AlN, point defect $\mathrm{Cr_{Al}}$, charge 0, spin 3/2, about Cs symmetry, nucleus: Al with 4 N at 1.88 to 1.90 Å, 3.03 Å from the atom with the most spin, mean of 2 alike by DD-PBE0 on HSE06 geometries (remark: the isotropic part lacks core polarization) → isotropic ²⁷Al HFCC 3.84 MHz, axial part b of the aluminum-27 hyperfine interaction (A∥ = A$_{iso}$ + 2b) 0.79 MHz
α-Al2O3 (space group R-3c), Zn on Al's site next to a vacancy of O, charge 0, spin 1/2, about C1 symmetry, nucleus: Al with 5 O at 1.79 to 1.98 Å, 2.79 Å from the atom with the most spin by HSE06 (remark: the isotropic part lacks core polarization) → isotropic ²⁷Al HFCC 22.7 MHz, axial part b of the aluminum-27 hyperfine interaction (A∥ = A$_{iso}$ + 2b) 4.96 MHz